DFT results

[r²SCAN] hafnium disilicide (Cmcm, no. 63), freestanding nanowire (growth direction [100], diameter 0.47 nm), 4-atom HfSi₃ repeat unit, axial transport at 300 K (remark: not checked against measurements; magnetic here, unlike the bulk, perhaps spuriously): Sharvin conductance = 2.00 G₀, ballistic conductance normalised to cross-sectional area = 0.876 ×10¹⁵ S/m², Sharvin conductance per unit area relative to the bulk value = 2.40, (σ/τ)/(σ/τ)_bulk at equal constant τ = 3.01, percentage of ballistic conductance carried by majority-spin electrons = 50 %
[PBEsol ΔSCF on HSE06 geometries] all-amorphous HfO₂-on-SiO₂ stack, Hf atom (bonded to 6 O at 1.97 to 2.73 Å; 2.1 Å from the defect's centre; 4.8 Å into the amorphous HfO2 from the other interface) at an O vacancy (charge +1; spin moment 1 μB; 5.5 Å into the amorphous HfO2 from the interface) in a stack (remark: atoms' shifts narrowly missed their lab check; one small model of the interface; the mean of any spin-split line; the frozen core made Hf's shifts 21% too large in test molecules): Hf 4f core-level shift relative to the same atom in the defect-free structure = -0.12 eV
[HSE06-D3(BJ)//r²SCAN+rVV10 with a ωB97M-V cluster correction] low-cristobalite SiO₂(101) carrying 4.9 single silanol (≡Si–OH) sites per nm², etch step (*NH)Si(CH3)3 + HF(g) → *NH2 + SiF(CH3)3(g) (HF breaking the last Si-N back bond), A_cell = 1.63 nm² (remark: not checked against measurements; a proton is already shared or passed in the adsorbed state): initial-state adsorption energy E_ad (negative for binding) = -0.69 eV
[r²SCAN] a-InGaZnO (In:Ga:Zn = 2:1:2), O atom (bonded to 3 In and 1 Zn; 3.62 Å from the defect) at an O vacancy with one H 3.5 Å away (charge -1; as H on metal; the missing O was bonded to 1 In, 1 Ga and 1 Zn; the metals nearest to the vacant site are Zn at 1.7 Å, In at 1.9 Å, In at 2.4 Å, Zn at 3.3 Å and In at 3.4 Å) (remark: not checked against measurements; a learned potential made the glass; it may ionize in a larger cell; metals trap two of the electrons, and in HSE06 such forms are almost never as stable as charge +1; without the cell's charged background, about 0.2 eV higher per unit of positive charge; with the core hole its sign may differ): initial-state contribution to the O 1s binding energy shift from the average over O atoms in the defect-free film = 0.09 eV, initial-state ΔBE(O 1s) vs. the same atom without the defect = -0.31 eV